{"compound": "InAuAgBa", "space_group": "R3m, no. 160", "method": "DFT-r2SCAN", "V/N [Å³ per atom]": 28.3}
{"compound": "FrP5", "space_group": "Pmc21", "method": "r²SCAN+rVV10", "V/N [Å³ per atom]": 27.4}
{"compound": "CrPt6Al", "space_group": "P4/mmm", "method": "DFT-r2SCAN", "V/N [Å³ per atom]": 14.8}
{"compound": "CaSbF5", "space_group": "C2/c, no. 15", "method": "DFT-r2SCAN", "V/N [Å³ per atom]": 17.9}
{"compound": "YTeF", "space_group": "P4/nmm, no. 129", "method": "DFT-r2SCAN", "V/N [Å³ per atom]": 23.1}
{"compound": "La3Al4Si4", "space_group": "Immm", "method": "DFT-r2SCAN", "V/N [Å³ per atom]": 21.4}
{"compound": "Al2CuAc3O9", "space_group": "P-3m1, no. 164", "method": "DFT-r2SCAN", "V/N [Å³ per atom]": 11.7}
{"compound": "CrIn3O6", "space_group": "P2_1/c, no. 14", "method": "r²SCAN+U", "V/N [Å³ per atom]": 11.4}